Simulation summary

compound, space group, method, magnetic moment [μ_B/atom]
MgHf4N5, #87, DFT (r2SCAN), 0.00